Computed values

r2SCAN+D3(BJ) run on MgIrPtZn (space group F-43m), Pd(Pt), 1 in every 8 substituted finished: ΔE_sub = 0.24 eV
DFT-PBEsol run on strontium zincate (space group P3_121), F(O), 1 in every 18 substituted finished: ΔE_sub = 0.27 eV
SG4 run on K5AuBi2 (space group R-3m), Na substituting for K (next to 6 Bi and 8 K), 1 in 20 finished: ΔE_sub = 0.28 eV
DFT-r2SCAN run on chalcopyrite cadmium tin diarsenide, P(As), 1 in every 20 substituted finished: ΔE_sub = 0.08 eV
r2SCAN+D3(BJ) run on In2Ga3AlAs6 (space group Pmm2), Se(As) (site 4 of 4), 1 in every 12 substituted (remark: doubtful: it includes the strain energy of another functional's geometry) finished: ΔE_sub = 0.27 eV
DFT (LDA) run on V6IrNi (space group Pm-3), Cu(Ir), 1 in every 4 substituted (remark: doubtful: it includes the strain energy of another functional's geometry) finished: ΔE_sub = 2.24 eV
SevenNet-l3i5 (machine-learned potential) run on SrCu2O2 (space group I4_1/amd), S(O), 1 in every 20 substituted finished: ΔE_sub = 1.78 eV
r2SCAN+rVV10 run on NbTi2Si3C6 (space group P3m1), Sc substituting for Ti (site 1 of 2), 1 in 6 finished: ΔE_sub = 0.34 eV
vdW-DF3-opt2 run on MgCd3Hg2S6 (space group Cm), Ga substituting for Hg (site 1 of 2), 1 in 6 (remark: doubtful: it includes the strain energy of another functional's geometry) finished: ΔE_sub = -0.63 eV
PET-OMAD-S (machine-learned potential) run on MgSnPAs (space group I2_12_12_1), In(Mg), 1 in every 10 substituted finished: ΔE_sub = 0.55 eV
DFT (LDA) run on Ca2AgZn2P3 (space group P6_3/mmc), Ge(P) (4-fold site), 1 in every 18 substituted (remark: doubtful: it includes the strain energy of another functional's geometry) finished: ΔE_sub = 1.03 eV
DFT-HSE06 run on La3ScO6 (space group Cmc2_1), P(O) (site 1 of 4), 1 in every 24 substituted finished: ΔE_sub = 6.88 eV